Simulation summary

[HSE06] hafnium zirconium titanium oxide HfZrTi₂O₈ (No. 47) (remark: doubtful: it includes the strain energy of another functional's geometry): energy of mixing from ZrTiO4 and HfTiO4 in the Pmmm structure = 0.295 meV/atom